Simulation summary

Q: What does r²SCAN give for PuPa2Ba3N6 [C2/m]?
A: The distance between the nearest protactinium and nitrogen atoms is 2.26 angstrom, the distance between the nearest plutonium and nitrogen atoms is 2.46 angstrom and the distance between the nearest barium and nitrogen atoms is 2.89 angstrom.

Q: What does r²SCAN give for AuCuPtLa2 [P21/m]?
A: The distance between the nearest platinum and copper atoms is 2.58 angstrom, the distance between the nearest copper and gold atoms is 2.74 angstrom and the distance between the nearest lanthanum and platinum atoms is 2.97 angstrom.

Q: What does r²SCAN+rVV10 give for HgAg2Cl6 [P21/c]?
A: The distance between the nearest silver and chlorine atoms is 2.45 angstrom and the distance between the nearest mercury and chlorine atoms is 2.57 angstrom.

Task: estimate the r²SCAN+rVV10 result for ZnBrF [P21/c].
Answer: distance between the nearest zinc and fluorine atoms 1.91 angstrom and distance between the nearest zinc and bromine atoms 2.37 angstrom

Task: estimate the r²SCAN result for MgZrZnAl [Pmmm].
Answer: distance between the nearest magnesium and zinc atoms 2.89 angstrom and distance between the nearest zirconium and aluminum atoms 2.89 angstrom

Task: estimate the r²SCAN result for ZnSc3N [Cmcm].
Answer: distance between the nearest scandium and nitrogen atoms 2.23 angstrom and distance between the nearest scandium and zinc atoms 2.83 angstrom

Task: estimate the r²SCAN result for Zn17Gd2 [R-3m].
Answer: dNN(Zn–Zn) 2.53 angstrom and distance between the nearest gadolinium and zinc atoms 3.08 angstrom

Task: estimate the r²SCAN result for Ti2Y2LiO5S2 [Immm].
Answer: distance between the nearest titanium and oxygen atoms 1.89 angstrom, distance between the nearest lithium and oxygen atoms 1.96 angstrom, distance between the nearest yttrium and oxygen atoms 2.40 angstrom and distance between the nearest titanium and sulfur atoms 2.65 angstrom

Q: What does r²SCAN give for ordered SrAg2Sb0.5As1.5 [P-4m2]?
A: The distance between the nearest silver and arsenic atoms is 2.54 angstrom, the distance between the nearest silver and antimony atoms is 2.80 angstrom and the distance between the nearest strontium and arsenic atoms is 3.35 angstrom.

Task: estimate the r²SCAN result for ordered Sr2.5Ca2.5Mg [C2/m].
Answer: distance between the nearest calcium and magnesium atoms 3.50 angstrom, distance between the nearest strontium and magnesium atoms 3.68 angstrom, distance between the nearest strontium and calcium atoms 3.76 angstrom and dNN(Ca–Ca) 4.04 angstrom

Q: What does r²SCAN give for RuNi2Y6 [Immm]?
A: The dNN(Ni–Ni) is 2.21 angstrom, the distance between the nearest yttrium and nickel atoms is 2.70 angstrom and the distance between the nearest yttrium and ruthenium atoms is 2.80 angstrom.

Q: What does r²SCAN give for Ba3Pd8In [R3m]?
A: The dNN(Pd–Pd) is 2.73 angstrom, the distance between the nearest palladium and indium atoms is 3.15 angstrom and the distance between the nearest barium and palladium atoms is 3.17 angstrom.

Task: estimate the r²SCAN result for Ba2AgZn3 [Fmmm].
Answer: dNN(Zn–Zn) 2.62 angstrom, distance between the nearest silver and zinc atoms 2.72 angstrom and distance between the nearest barium and silver atoms 3.49 angstrom

Q: What does r²SCAN+rVV10 give for Ga2TeSeS [Cc]?
A: The distance between the nearest gallium and sulfur atoms is 2.22 angstrom, the distance between the nearest gallium and selenium atoms is 2.46 angstrom and the distance between the nearest gallium and tellurium atoms is 2.61 angstrom.

Task: estimate the r²SCAN result for GaRuFeMn [Cm].
Answer: distance between the nearest manganese and iron atoms 2.55 angstrom, distance between the nearest iron and gallium atoms 2.57 angstrom and distance between the nearest manganese and ruthenium atoms 2.58 angstrom

Task: estimate the r²SCAN result for Zn22Fe3 [C2/m].
Answer: distance between the nearest iron and zinc atoms 2.49 angstrom and dNN(Zn–Zn) 2.52 angstrom

Task: estimate the r²SCAN+rVV10 result for C10H12N6O [C2/c].
Answer: distance between the nearest carbon and hydrogen atoms 1.09 angstrom, distance between the nearest carbon and nitrogen atoms 1.16 angstrom and distance between the nearest oxygen and nitrogen atoms 1.26 angstrom

Task: estimate the r²SCAN+rVV10 result for ScPdNdTe3 [P21/m].
Answer: distance between the nearest palladium and tellurium atoms 2.68 angstrom, distance between the nearest scandium and tellurium atoms 2.81 angstrom and distance between the nearest neodymium and tellurium atoms 3.13 angstrom

Task: estimate the r²SCAN result for CmTc2O8 [Fm-3m].
Answer: distance between the nearest technetium and oxygen atoms 1.73 angstrom and nearest-neighbour distance d(Cm–O) 2.42 angstrom

Q: What does r²SCAN give for NbZnBa2O6 [Fm-3m]?
A: The distance between the nearest niobium and oxygen atoms is 1.99 angstrom, the distance between the nearest zinc and oxygen atoms is 2.09 angstrom and the distance between the nearest barium and oxygen atoms is 2.88 angstrom.

Task: estimate the r²SCAN+U result for NpNaCsF6 [P-31c].
Answer: distance between the nearest neptunium and fluorine atoms 2.17 angstrom, distance between the nearest sodium and fluorine atoms 2.31 angstrom and distance between the nearest cesium and fluorine atoms 3.03 angstrom

Task: estimate the r²SCAN result for Cr4CuTlSe8 [F-43m].
Answer: distance between the nearest copper and selenium atoms 2.47 angstrom, distance between the nearest chromium and selenium atoms 2.53 angstrom and distance between the nearest thallium and selenium atoms 2.62 angstrom

Q: What does r²SCAN give for SnNb6Sb [Amm2]?
A: The dNN(Nb–Nb) is 2.75 angstrom, the distance between the nearest niobium and antimony atoms is 2.89 angstrom and the distance between the nearest niobium and tin atoms is 2.89 angstrom.

Q: What does r²SCAN give for GaPd2YSi [P4/nmm]?
A: The distance between the nearest palladium and silicon atoms is 2.34 angstrom, the distance between the nearest palladium and gallium atoms is 2.54 angstrom and the distance between the nearest yttrium and palladium atoms is 3.13 angstrom.

Task: estimate the r²SCAN result for Au5Mg6Ge [Cmmm].
Answer: distance between the nearest magnesium and gold atoms 2.82 angstrom and distance between the nearest magnesium and germanium atoms 2.85 angstrom

Task: estimate the r²SCAN result for ordered Ta1.5Nb1.5Ru [Immm].
Answer: distance between the nearest tantalum and ruthenium atoms 2.76 angstrom, distance between the nearest niobium and ruthenium atoms 2.78 angstrom, dNN(Nb–Nb) 2.82 angstrom and distance between the nearest tantalum and niobium atoms 2.82 angstrom

Q: What does r²SCAN give for Co3ErB2 [P6/mmm]?
A: The distance between the nearest cobalt and boron atoms is 2.06 angstrom and the distance between the nearest erbium and boron atoms is 2.89 angstrom.

Task: estimate the r²SCAN+rVV10 result for C4H6N2O4 [P-1].
Answer: distance between the nearest hydrogen and nitrogen atoms 1.01 angstrom, distance between the nearest carbon and hydrogen atoms 1.09 angstrom and distance between the nearest carbon and oxygen atoms 1.21 angstrom

Task: estimate the r²SCAN+rVV10 result for PdZnBr6 [C2/m].
Answer: distance between the nearest palladium and bromine atoms 2.48 angstrom and distance between the nearest zinc and bromine atoms 2.59 angstrom

Task: estimate the r²SCAN result for ZnAsF5 [C2/c].
Answer: distance between the nearest arsenic and fluorine atoms 1.77 angstrom and distance between the nearest zinc and fluorine atoms 1.91 angstrom

Task: estimate the r²SCAN result for Zn5Pt2Ti4 [P2/m].
Answer: dNN(Zn–Zn) 2.52 angstrom, distance between the nearest platinum and zinc atoms 2.59 angstrom and distance between the nearest titanium and platinum atoms 2.67 angstrom

Task: estimate the r²SCAN result for Ir2Mg3Sr2 [C2/m].
Answer: distance between the nearest magnesium and iridium atoms 2.69 angstrom and distance between the nearest strontium and iridium atoms 3.11 angstrom